CuMnVS4 in P-42c
functional: r²SCAN
enthalpy of formation: -0.81 eV per atom

CdV2O4 in Fddd
functional: r²SCAN
enthalpy of formation: -2.25 eV per atom

LiScSiO4 in Pnma
functional: r²SCAN
enthalpy of formation: -3.23 eV per atom

CsNiO2 in Cmce
functional: r²SCAN+U
enthalpy of formation: -1.18 eV per atom

Zn2In2S5 in R3m
functional: r²SCAN+rVV10
enthalpy of formation: -0.78 eV per atom

ErIr3B2 in P6/mmm
functional: r²SCAN
enthalpy of formation: -0.77 eV per atom

Ba2WO5 in I4mm
functional: r²SCAN
enthalpy of formation: -2.83 eV per atom

Cs2HfTe3 in C2/c, spin polarization neglected
functional: GGA-PBE
enthalpy of formation: -1.04 eV per atom

K3N2F9 in R32
functional: r²SCAN+rVV10
enthalpy of formation: -1.48 eV per atom

Co2WCl7 in P2/c
functional: r²SCAN+U+rVV10
enthalpy of formation: -1.01 eV per atom

BaPt3ZnAl4 in Cmcm
functional: GGA-PBEsol
enthalpy of formation: -0.83 eV per atom

HfIr in P4/mmm
functional: r²SCAN
enthalpy of formation: -0.96 eV per atom
expt.: HfIr (phase not stated): formation enthalpy -196.1 kJ/mol, or -1.016 eV/atom (crystal structure not reported)